First-principles data

With r2SCAN+rVV10, we obtain for tetragonal lanthanum diselenide (space group P4/nmm, no. 129) a minimum Se–Se interatomic distance of 2.98 Å and a shortest La–Se distance of 3.08 Å. With DFT (r2SCAN), we obtain for the (110) surface of La2Rh6B (space group Fm-3m) (ending in half a plane of Rh over La2Rh2B) a vacuum work function of 3.65 eV.